HSE12s predicts that a neutral He interstitial defect (Heᵢ) in Ca₅Ge₃ [I4/mcm, tetragonal] (supercell of 32 atoms) (remark: doubtful: the average over energy may be far from the value at the Fermi level itself, and can even change the other way) has a density of electronic states g(E) within roughly 0.4 eV on either side of the Fermi level of 0.367 states/eV per atom.
PBEsol predicts that IrPd₃Ge₂Si₂ [Pm, monoclinic] has a density of electronic states g(E) within roughly 0.4 eV on either side of the Fermi level of 0.258 states/eV per atom, a G_VRH of 69.77 GPa, a VRH-averaged elastic modulus E of 184.2 GPa and a Voigt-Reuss-Hill Poisson ratio ν_VRH of 0.320.
rev-vdW-DF2 gives a Br dopant on a Se site (BrSe) (site 3 of 5) in NbMo₃S₃Se₅ [Cm, monoclinic] (1 in every 10 substituted) a density of electronic states g(E) within roughly 0.4 eV on either side of the Fermi level of 0.333 states/eV per atom.
optPBE-vdW gives a neutral vacancy on the Ag sublattice (VAg) in Ca₂NiAgC [P4/mmm, tetragonal] (supercell of 30 atoms) a density of electronic states g(E) within roughly 0.4 eV on either side of the Fermi level of 0.419 states/eV per atom.
AM05 gives Cr₃C₂ [Cmcm, orthorhombic] a density of electronic states g(E) within roughly 0.4 eV on either side of the Fermi level of 0.760 states/eV per atom.
r²SCAN+rVV10 predicts that a Cr dopant on a Nb site (CrNb) in C40 NbSi₂ (16.7% Cr doping) has a density of electronic states g(E) within roughly 0.4 eV on either side of the Fermi level of 0.343 states/eV per atom.
r2SCAN predicts that the neutral O self-interstitial (Oᵢ) in Sr₂MoAlO₆ [Fm3̄m, cubic] (supercell of 40 atoms) has a density of electronic states g(E) within roughly 0.4 eV on either side of the Fermi level of 0.191 states/eV per atom, a spin polarisation in the vicinity of the Fermi level of 75.23 %, a total spin moment m_s of the cell of 2 Bohr magnetons and a maximum local spin moment of 0.526 Bohr magnetons.
vdW-DF predicts that CoAu₂CuSn₄ [P2/m, monoclinic] has a density of electronic states g(E) within roughly 0.4 eV on either side of the Fermi level of 0.505 states/eV per atom.